Simulation summary

PBEsol on HSE06 geometries run on amorphous Al2O3/amorphous InGaZnO4 heterostructure, O vacancy with added N (charge +4; spin moment 1 μB; 3.4 Å into the amorphous InGaZnO4 from the interface; nearest its centre are N at 0.0 Å, O at 1.3 Å and O at 1.3 Å) in a stack (remark: atoms' shifts narrowly missed their lab check; one small model of the interface; includes a wider rearrangement of the stack; an unsure alignment; atoms move off their sites; the defect has rebonded away from its first site) finished: initial-state In 3d binding-energy shift caused by the defect (one atom 3.1 Å from the defect's centre, the lower in value of 2 sorts there) = 0.92 eV, initial-state In 3d binding-energy shift caused by the defect (one atom 3.1 Å from the defect's centre, the higher in value of 2 sorts there) = 1.05 eV, initial-state In 3d binding-energy shift caused by the defect (one atom 3.2 Å from the defect's centre) = 0.61 eV, initial-state O 1s binding-energy shift caused by the defect (one atom 3.2 Å from the defect's centre) = 0.38 eV, initial-state O 1s binding-energy shift caused by the defect (one atom 3.3 Å from the defect's centre) = 0.10 eV, initial-state Zn 2p binding-energy shift caused by the defect (one atom 3.5 Å from the defect's centre) = 0.30 eV